| Formula | Case | Method | Remark | Zero-point energy contribution to the forward reaction barrier for hydrogen (¹H) [eV] | Zero-point correction to the forward migration or reaction barrier for ²H [eV] | Zero-point energy correction to the reverse barrier for hydrogen [eV] | Zero-point vibrational energy correction to the reverse activation barrier, deuterium isotope [eV] | Reaction ZPE change, products minus reactants, with ¹H [eV] | Zero-point energy correction to the reaction energy, with deuterium [eV] |
|---|---|---|---|---|---|---|---|---|---|
| C adatom over second-layer C, dangling bond backed by three Si, near the SiO$_2$ interface on polar 4H-SiC | 0.5 Å into the amorphous SiO2 from interface 1, the Si face, (0001), of 4H-SiC against SiO2, total charge +1, reaction: among the atoms of C-H + H in a bond of the channel, a step that breaks C-H, Si-C and Si-H and forms C-Si and C-H | r2SCAN meta-GGA | one path at one site in one model; a more direct path may be much lower; only H's modes are counted; the same calculation in HSE06 missed its lab check | -0.112 | -0.080 | -0.144 | -0.102 | 0.031 | 0.022 |
| N DB with three Ga back bonds near the HfO$_2$/(0001) GaN interface | 1.1 Å into the GaN from interface 2, the N face, (000-1), of GaN against HfO2, total charge 0, reaction: N-H + H′2 → N-H′ + HH′ | r2SCAN meta-GGA | one path at one site in one model; the top is that of another move than the named bonds'; the path isn't fully converged; more than one step, with one saddle converged; the path dips below its start; a lower spin state wasn't relaxed; only H's modes are counted; not checked against measurements | -0.070 | -0.050 | -0.018 | -0.013 | -0.052 | -0.037 |
| near-interface Ge dangling-bond defect backed by one Ge and two Si at SiO$_2$ on relaxed Si$_{0.5}$Ge$_{0.5}$(001) | 1.4 Å into the Si0.5Ge0.5 from interface 1, total charge 0, reaction: Ge• + H2O → Ge-OH + H | r2SCAN meta-GGA | one path at one site in one model; the released atom ends up bonded, not free; more than one step, with one saddle converged; only H's modes are counted; not checked against measurements | -0.229 | -0.162 | -0.103 | -0.073 | -0.125 | -0.089 |
| vacant O site near the boundary between non-crystalline HfO$_2$ and non-crystalline SiO$_2$ (model 2) | 1.0 Å into the amorphous HfO2 from interface 1, total charge 0, reaction: the O vacancy + H2 → 2 H on its cations | r2SCAN meta-GGA | one path at one site in one model; the H2 is bound to the site; the start is hardly a minimum; only H's modes are counted; not checked against measurements | -0.065 | -0.046 | 0.017 | 0.012 | -0.082 | -0.058 |